First-principles data

At the r²SCAN+rVV10+SOC level, Mo2SeTe3 (Pm) (remark: doubtful: it includes the strain energy of another functional's geometry) shows a formation energy per atom of -0.39 eV/atom.
At the r²SCAN level, a neutral ruthenium vacancy in WRuO5 (Amm2) (supercell of 28 atoms) shows a DOS near E_F (about ±0.4 eV) of 0.235 states/eV per atom.
According to HSE06, the (110) surface of AuPdYMg (F-43m) (11.9-Å-thick slab) has a DOS near E_F (about ±0.2 eV) of 0.547 states/eV per atom.
According to HSE06, a (110)-oriented slab of Ir8Mg (slab thickness ca. 12 Å, Miller indices {100} in the underlying cubic lattice, Co substitution at the outermost Ir positions) (remark: doubtful) has an E_vac − E_F of 3.38 eV.
At the HSE06 level, a neutral tellurium vacancy (site 3 of 4) in Hg3Cd4Se3Te4 (Cm) (supercell of 42 atoms) shows a theoretical largest E_g near the Fermi energy of 0.654 eV and a theoretical energy of the lowest unoccupied state relative to the highest occupied state of 0.654 eV.
At the r²SCAN+D3(BJ) level, the (110) surface of Ca2Mg3Y (P4/mmm) (8.1 Å film) shows a theoretical E_gap of 0.00 eV.
At the PBEsol level, the neutral oxygen interstitial in In3RhMg2 (Pmma) (24-atom cell, μ_i = μ_i(pure element)) shows an E_form of -1.55 eV.
At the HSE06 level, a lead dopant on a scandium site (site 2 of 2) in AlIn2Sc4N7 (C2/m) (site fraction 1/8) (remark: doubtful: it includes the strain energy of another functional's geometry) shows an energy of substitution of 8.07 eV.
At the PBEsol level, the (010) surface of Sn5Ag (Cmmm) (7.3-Å-thick slab) shows an E_vac − E_F of 4.01 eV.
According to SevenNet-0 (machine-learned potential), CoRh8 (I4/mmm) (remark: not the ground state) has a volume per atom of 13.9 Å³ per atom.
According to r²SCAN, a neutral Ti vacancy (site 2 of 3) in TiCu2Al (P4mm) (48-atom cell) has a mean outward displacement of first-shell atoms from the defect site of -0.078 angstrom and a max. displacement of host atoms of 0.244 angstrom.
At the RS-DDH level, a germanium dopant on a bismuth site in BiLaCs2Se4 (P2/m) (site fraction 1/4) shows a theoretical largest E_g near the Fermi energy of 1.377 eV, a theoretical energy of the lowest unoccupied state relative to the highest occupied state of 0.680 eV, a net spin magnetic moment per cell of 1 μ_B and a largest single-site spin moment (m_max) of 0.148 μ_B.
At the r²SCAN level, an iodine dopant on a selenium site (site 1 of 2) in Zn2Hg2SeTe3 (Pm) (site fraction 1/4) shows a unit-cell parameter a of 7.704 angstrom, a b-axis lattice constant of 4.456 angstrom, a c-axis lattice parameter of 14.84 angstrom, an average bond length at the dopant site (4 nearest neighbors) of 3.147 angstrom and a per-atom volume change ΔV/V_0 of 3.610 %.
According to r²SCAN+SOC, the (11-20) surface of Sn2Pd3Sc2 (R3m) (9.1-Å-thick slab) (remark: doubtful: it includes the strain energy of another functional's geometry) has a surface energy per unit area of 1.28 J/m^2.
According to SevenNet-l3i5 (machine-learned potential), ZnLa3N (R-3c) has a volume per atom of 26.1 Å³ per atom.
At the SevenNet-l3i5+D3(BJ) (machine-learned potential) level, the (311) surface of fluorite CeO2 (9.8-Å-thick slab) shows a surface energy per unit area of 1.68 J/m^2. Measurements on CeO2 (Fm-3m) find a mean surface energy of 0.86 J/m² (surface enthalpy, hydrated surface, averaged over facets, calorimetry on nanoparticles).
At the GAM level, the (010) surface of Al6CuNiPt2 (Cm) (8.3-Å-thick slab) shows a theoretical E_gap of 0.00 eV.
According to PBEsol, SiCo3Ge2 (P6/mmm) has a volume per atom of 13.1 Å³ per atom.
At the SOGGA level, TaNb2Co9 (R-3m) shows a DOS near E_F (about ±0.4 eV) of 1.121 states/eV per atom.
At the r²SCAN level, RuCaSrH6 (F-43m) shows a formation energy per atom of -0.69 eV/atom.
According to PBEsol, a lithium dopant on a silicon site in Fe5Si3 (P6_3/mcm) (site fraction 1/12) has an energy of substitution of 2.47 eV.
According to rMS-RPBEl, Cr3KCs2Te6 (C2/m) has a formation energy per atom of -0.62 eV/atom.
At the HSE06 level, the (0001) surface of Ga4Co3 (R-3m) (12.8-Å-thick slab) shows a DOS near E_F (about ±0.2 eV) of 0.442 states/eV per atom.
According to PBEsol, a cadmium dopant on an indium site in InCoMn2 (F-43m) (site fraction 1/8) (remark: doubtful) has a DOS near E_F (about ±0.4 eV) of 0.705 states/eV per atom, a spin polarization P close to the Fermi level of 20.34 %, a net spin magnetic moment per cell of 14.92 μ_B and a largest single-site spin moment (m_max) of 3.176 μ_B.